First-principles data

Y3ZnGa3Ge2 in P-62m, (10-10) surface, 6.1 Å film / DFT-PBEsol / density of states within about 0.2 eV of the Fermi level: 0.319 states/eV per atom
cubic MgAgBi in #216, (110) surface plane, 16.4 Å film / DFT-HSE06 / density of states within about 0.2 eV of the Fermi level: 0.142 states/eV per atom
MgZr2Pt, (110) surface slab, about 12 Å thick / DFT-r2SCAN / density of states within about 0.2 eV of the Fermi level: 0.653 states/eV per atom
LaRuGe in P4/nmm, (100) surface, 12.9 Å film / DFT-PBEsol / density of states within about 0.2 eV of the Fermi level: 0.830 states/eV per atom
tetragonal Ru4Ir4Co in #139, (110) surface plane, 11.3 Å film / vdW-DF-cx / density of states within about 0.2 eV of the Fermi level: 1.241 states/eV per atom
Zr2NbRh in P4/mmm, (110) surface, 7.0 Å film / r2SCAN+SOC / density of states within about 0.2 eV of the Fermi level: 1.545 states/eV per atom
tetragonal V4Rh4Co in #139, (001) surface plane, 7.3 Å film / r2SCAN+rVV10 / density of states within about 0.2 eV of the Fermi level: 1.288 states/eV per atom
NiCu3, (001) surface slab, about 13 Å thick ({10-10} on the underlying hexagonal axes), with Ag for the outermost Cu / DFT-HSE06 / density of states within about 0.2 eV of the Fermi level: 0.273 states/eV per atom